vacuum-separated ZrO2 (010) slab containing 6 cation planes and constructed from the non-centrosymmetric orthorhombic structure (space group Pca2_1), polarization axis c, 2×1 in-plane supercell, no surface passivation, 2 Zr replaced by Gd plus 1 O vacancy per 54 Å², substitution in the cation layer nearest the surface by one-shot HSE06 on r2SCAN+rVV10 orbitals and geometries (remark: the same calculation in r2SCAN+rVV10 missed its lab check; the doped film is only metastable with the dopants in the middle; includes a rearrangement of a face with the dopants in the middle) → energy of segregation from the middle of the film (negative if exothermic) 0.214 eV per Gd